Within a learned potential (on structures that it relaxed and DFT didn't), TiNb5C6 (C2/m) (ion: C, by: vacancy, directions: 1) is found to have a migration barrier for C by vacancies along the easiest path, by a learned potential of 3.80 eV.